Formula  Symmetry  Case  Theory  Remark  Result
Na4Ga3Ge3O12I  P-43n  at 300 K  DFT-r2SCAN  -  third- to second-order force ratio F_3/F_2 in percent at classical thermal displacements 17; 4ph percentage of the scattering rate of heat-carrying modes 16; percentage of lattice thermal conductivity from wave-like tunnelling 17
GaFeNiO4  No. 91  -  r²SCAN+U and HSE06  -  highest polar longitudinal optical phonon frequency 716 cm-1
wurtz-stannite CdCu2SiS4  -  -  DFT-r2SCAN  -  dE_g/dT due to thermal expansion at 300 K -0.15 meV/K; lattice expansion contribution to the zero-point renormalization of the band gap -31 meV; band gap shift at 300 K due to zero-point and thermal lattice expansion -58 meV
Ag2GeTeS2  No. 44  valence-band holes  r²SCAN + spin-orbit coupling  The undoped crystal's own electrons and holes change the coefficient by 10 μV/K or more up to 10¹⁸ per cm³ at 600 K and up to 10¹⁹ at 900 K, and the second set's often at heavier doping and lower temperature too. Those values, of which some even have their sign reversed, hang on the gap, and on giving electrons and holes the same relaxation time. r2SCAN usually makes a gap too narrow. HSE06 gives these bands a gap of 0.97 eV  maximum power factor per unit relaxation time (PF/τ) at 300 K 6.6 ×10¹⁰ W/(m K² s); maximum power factor per unit relaxation time (PF/τ) at 600 K 15 ×10¹⁰ W/(m K² s); maximum power factor per unit relaxation time (PF/τ) at 900 K 24 ×10¹⁰ W/(m K² s)